GeSiO4 [P21/c], neutral Ge-on-Si antisite defect, 36-atom supercell | revPBE | computed largest energy gap near the Fermi level 2.625 eV | computed ε(lowest unoccupied) − ε(highest occupied) 2.625 eV
SrSe [I4/mmm], K substituting for Sr, under +3% of biaxial strain in the (001) plane, 1 in 16 | PBEsol | computed largest energy gap near the Fermi level 2.184 eV | computed ε(lowest unoccupied) − ε(highest occupied) 0.000 eV [experimental value: undoped SrSe (NaCl type, Fm-3m): optical gap = 3.73 eV (300 K, absorption edge)]
CdTe [P3m1], neutral Te vacancy, 36-atom cell | HSE06@PBE | computed largest energy gap near the Fermi level 1.993 eV | computed ε(lowest unoccupied) − ε(highest occupied) 1.993 eV [experimental value: undoped CdTe (zinc blende, F-43m): band gap = 1.5 eV]
Ti3HfO8 [P2/m] | PBEsol0 | computed largest energy gap near the Fermi level 4.215 eV | computed ε(lowest unoccupied) − ε(highest occupied) 4.215 eV
AgAlTe2 [I-42d] | HSE06 | computed largest energy gap near the Fermi level 1.977 eV | computed ε(lowest unoccupied) − ε(highest occupied) 1.977 eV [experimental value: band gap = 2.27 eV (chalcopyrite, direct)]
BN, sheet | HSE06@PBE | computed largest energy gap near the Fermi level 5.651 eV | computed ε(lowest unoccupied) − ε(highest occupied) 5.651 eV
α-GaLiO2 | PBE | computed largest energy gap near the Fermi level 4.405 eV | computed ε(lowest unoccupied) − ε(highest occupied) 4.405 eV [experimental value: GaLiO2 (orthorhombic, Pna21): band gap = 5.6 eV]
RbLuSe2 [R-3m], Ba substituting for Rb, 1 in 7 | HSEsol | computed largest energy gap near the Fermi level 2.294 eV | computed ε(lowest unoccupied) − ε(highest occupied) 0.000 eV | maximum atom-resolved spin moment 0.100 Bohr magnetons